* BaI2PY (P-6m2), at 6 GPa: r2SCAN+rVV10 electron band mass 1.39 m₀
* AlGa3O6 (Cm): PBEsol electron band mass 0.25 m₀
* NaNbO6W (R3): PBE electron band mass 1.00 m₀
* GaAl6PAs6 (Imm2): LAK (remark: doubtful) electron band mass 0.38 m₀
* Al2As3Ga (I-4m2), under uniaxial strain of +2% in the [001] direction: PBE+D3(BJ) electron band mass 0.09 m₀
* Al2NP (P-6m2): r2SCAN+D3(BJ) electron band mass 0.16 m₀
* hafnium(IV) chloride (HfCl4) (P2/c), under uniaxial strain of -3% in the [001] direction, other dimensions fixed: PBE+D3(BJ) electron band mass 2.25 m₀
* OSb2Te2, nanosheet, biaxial strain ε∥ = +1.5%: PBE+D3(BJ) electron band mass 0.84 m₀
* Al7Ga2P3As6 (Cm), -4.5% uniaxial strain along [100]: PBEsol electron band mass 0.34 m₀
* RbScHf2O6 (Amm2): PBE (remark: doubtful) electron band mass 1.91 m₀
* HfMoO5 (C2/m), Cm-ordered, unlike-pair fraction 86%: r2SCAN (remark: doubtful) electron band mass 1.03 m₀
* CrCl2 (Pnn2), -1.6% biaxial strain in the (001) plane: PBEsol (remark: doubtful) electron band mass 1.63 m₀
* MoO6Sr2Zn (Fm-3m), -3% (110) biaxial strain: PBE (remark: doubtful) electron band mass 1.52 m₀
* AlAs5Ga4 (I-4m2): PBEsol electron band mass 0.03 m₀
* CdMgO4Zn2 (P3m1), -1% (0001) biaxial strain: LDA (remark: doubtful: the gap is so narrow that the bands may be inverted) electron band mass 0.11 m₀
* BaBrF (P4/nmm), lattice fixed to that of BaFCl: LDA electron band mass 0.45 m₀
* cuprous aluminum tetrabromide (CuAlBr4) (C2/m): LDA electron band mass 0.71 m₀
* NaCuNb2O6 (R3): PBEsol (remark: doubtful) electron band mass 1.34 m₀
* As3Ga5InP3 (P3m1), at 1.5 GPa: WC electron band mass 0.04 m₀
* 27R-carborundum (R3m), under uniaxial strain of -0.8% in the [1-100] direction: PBEsol electron band mass 0.39 m₀ [experimental value: unstrained SiC (α, wurtzite, P63mc): electron mass = 0.6 m_e]
* HgIPZn (Pmm2): mBJ electron band mass 0.24 m₀
* Cl2Ga2Mg3O5 (I4/mmm): r2SCAN+D3(BJ) electron band mass 0.47 m₀
* Cu2GaO4Sc (P-3m1): mBJ electron band mass 0.58 m₀
* Al4CdO8Zn (Cm): PBEsol electron band mass 0.34 m₀
* SnSiO4 (P2), +2.4% biaxial strain in the (010) plane: r2SCAN electron band mass 0.49 m₀
* Al2GaIn2P5 (R3m), (10-10)-plane biaxial strain: +1%, cell clamped out of plane: PBEsol electron band mass 0.12 m₀
* zinc-blende aluminum monophosphide, lattice fixed to that of GaP: TASK electron band mass 0.31 m₀
* YScB2O6 (R-3), +3% biaxial strain in the (0001) plane: PBE electron band mass 1.69 m₀
* sulvanite-type copper niobium sulfide, under uniaxial strain of +2% in the [001] direction: LDA (VWN) electron band mass 1.15 m₀
* AlGa3P4 (P3m1): LDA electron band mass 0.29 m₀
* LaO7ScSi2 (C2): PBE electron band mass 2.02 m₀
* FeGeSiO6 (P2): LDA electron band mass 1.70 m₀